Calculated properties

Crystal; Space group; Method; Energy above hull [meV/atom]; Cohesive energy [eV/atom]; Density [g/cm³]; Formation energy with spin-orbit coupling [eV/atom]
monoclinic TlNpO4; C2/c, #15; r2SCAN; 40; 5.22; 8.22; -2.267